| Crystal | Space group | System | Functional | Remark | Result |
|---|---|---|---|---|---|
| Ag2Au3Sr | P6/mmm | neutral silver-on-gold antisite (AgAu), 36-atom simulation cell | rev-vdW-DF2 | - | D(E) averaged from about 0.4 eV below to about 0.4 eV above EF 0.389 states/eV per atom |
| FeTaGe | P6_3mc | niobium-on-tantalum substitution (NbTa), site fraction 1/12 | DFT-PBEsol | - | D(E) averaged from about 0.4 eV below to about 0.4 eV above EF 0.731 states/eV per atom; spin polarization near the Fermi level -36.73 %; total spin magnetic moment of the cell 10.5 μB; largest single-site spin moment (m_max) 0.847 μB |
| VMoTa2S8 | Pmm2 | chlorine-on-sulfur substitution (Cl_{S}) (next to 2 Ta and 1 V), Cl doping level: 6.25% | v2-sregTM | - | D(E) averaged from about 0.4 eV below to about 0.4 eV above EF 0.434 states/eV per atom; spin polarization near the Fermi level -8.68 %; total spin magnetic moment of the cell 2.382 μB; largest single-site spin moment (m_max) 1.036 μB |
| Fe | Fm-3m | V substituting for Fe, 1 in 27 | DFT-PBEsol | doubtful | D(E) averaged from about 0.4 eV below to about 0.4 eV above EF 1.480 states/eV per atom; spin polarization near the Fermi level -1.27 %; largest single-site spin moment (m_max) 1.369 μB |
| Sn2Pd9Hf | P4/mmm | arsenic-on-tin substitution (AsSn), site fraction 1/4 | vdW-DF2 | - | D(E) averaged from about 0.4 eV below to about 0.4 eV above EF 0.320 states/eV per atom |
| SnSTe | I4_1md | neutral sulfur vacancy defect (VS), 24-atom simulation cell | DFT (LDA) | doubtful: the cells may differ in a second way, such as a distortion that only some of them made, so their differences needn't come from the stated change | D(E) averaged from about 0.4 eV below to about 0.4 eV above EF 0.281 states/eV per atom |
| Ga3NbTi4 | I4/mcm | - | DFT-PBEsol | - | D(E) averaged from about 0.4 eV below to about 0.4 eV above EF 1.014 states/eV per atom; spin polarization near the Fermi level -3.53 %; Hill shear modulus 69.44 GPa; Young's modulus E in the Hill approximation 178.4 GPa; stiffness matrix element C11 266.8 GPa; stiffness matrix element C12 85.30 GPa |
| ordered Zr3In0.75Ga0.25 | P4/mmm | neutral zirconium vacancy defect (VZr) (site 2 of 5), 32-atom simulation cell | DFT-PBEsol | - | D(E) averaged from about 0.4 eV below to about 0.4 eV above EF 0.939 states/eV per atom |
| Sn2S3Te | Pmc21 | - | rVV10 | - | D(E) averaged from about 0.4 eV below to about 0.4 eV above EF 0.227 states/eV per atom |
| InBaP | Pnma | antimony-on-phosphorus substitution (SbP), site fraction 1/8 | DFT-HSE06 | - | D(E) averaged from about 0.4 eV below to about 0.4 eV above EF 0.136 states/eV per atom |
| inverse Heusler AlCoFe2 | - | germanium-on-aluminum substitution (GeAl), site fraction 1/8 | DFT-PBEsol | - | D(E) averaged from about 0.4 eV below to about 0.4 eV above EF 0.814 states/eV per atom; total spin magnetic moment of the cell 38.19 μB; largest single-site spin moment (m_max) 2.543 μB |
| Sc2Ti2N3 | P-1 | P substituting for N (next to 3 Sc and 3 Ti), 1 in 15 | DFT-r2SCAN | - | D(E) averaged from about 0.4 eV below to about 0.4 eV above EF 0.396 states/eV per atom |
| CrMo5Ti2N8 | P3m1 | boron-on-nitrogen substitution (BN) (site 4 of 8), B doping level: 12.5% | DFT (LDA) | - | D(E) averaged from about 0.4 eV below to about 0.4 eV above EF 0.464 states/eV per atom; total spin magnetic moment of the cell 0.000 μB; largest single-site spin moment (m_max) 0.000 μB |
| PdYAs | P4/nmm | - | rev-vdW-DF2 | - | D(E) averaged from about 0.4 eV below to about 0.4 eV above EF 0.152 states/eV per atom |
| RhAuSn2 | P-3m1 | - | DFT-PBEsol | - | D(E) averaged from about 0.4 eV below to about 0.4 eV above EF 0.459 states/eV per atom |
| TaNbSn | I4mm | - | DFT-r2SCAN | - | D(E) averaged from about 0.4 eV below to about 0.4 eV above EF 0.457 states/eV per atom |
| Ru5Si3 | Pbam | iron-on-ruthenium substitution (FeRu) (next to 7 Ru and 6 Si), site fraction 1/20 | AM05 | doubtful: the result may owe much to the strain of another method's geometry | D(E) averaged from about 0.4 eV below to about 0.4 eV above EF 0.744 states/eV per atom |
| Zn2Ni3Ba | P6/mmm | gallium-on-zinc substitution (GaZn), Ga doping level: 8.33% | DFT (LDA) | - | D(E) averaged from about 0.4 eV below to about 0.4 eV above EF 0.505 states/eV per atom |
| Sn4Ir3RhBa2 | P-4m2 | - | DFT-HSE06 | - | D(E) averaged from about 0.4 eV below to about 0.4 eV above EF 0.506 states/eV per atom |
| Hf2CSn | R3m | - | r2SCAN+D3(BJ)-ATM | - | D(E) averaged from about 0.4 eV below to about 0.4 eV above EF 0.311 states/eV per atom |
| AuPd | C2/m | - | DFT-r2SCAN | - | D(E) averaged from about 0.4 eV below to about 0.4 eV above EF 0.856 states/eV per atom |
| NiCo2TiSi2 | Pmn2_1 | - | DFT-HSE06 | - | D(E) averaged from about 0.4 eV below to about 0.4 eV above EF 0.437 states/eV per atom |
| In3GaP2Sb2 | Pm | Al substituting for In (site 1 of 3), 1 in 12 | DFT (LDA) | - | D(E) averaged from about 0.4 eV below to about 0.4 eV above EF 0.126 states/eV per atom |
| ZnRh2Ir | I-4m2 | neutral rhodium vacancy defect (VRh) (site 2 of 2), 32-atom simulation cell | optPBE-vdW | - | D(E) averaged from about 0.4 eV below to about 0.4 eV above EF 0.931 states/eV per atom |